Task: estimate the r²SCAN with HSE06 band edges result for Ni on Pb's site in Pb2B2O5 in P1 (site 1a at 0.75 0.49 0.17, in the growth that favours it most).
Answer: defect formation energy at mid-gap 1.00 eV

Q: What does r²SCAN with HSE06 band edges give for a native O interstitial (O_i) in Li4GeO4 in Cmcm, orthorhombic (at the chemical potential limit most favorable to the defect) (remark: further charges may be stable)?
A: The defect formation energy at mid-gap is 2.79 eV.

Task: estimate the r²SCAN with HSE06 band edges result for Sn on In's site in AgInS2 in R-3m (in the growth that favours it most) (remark: further charges may be stable).
Answer: defect formation energy at mid-gap -0.14 eV

Task: estimate the r²SCAN with HSE06 band edges result for Rb vacancy in RbOH·H2O in Cmc21 (in the growth that favours it most) (remark: further charges may be stable).
Answer: defect formation energy at mid-gap 0.76 eV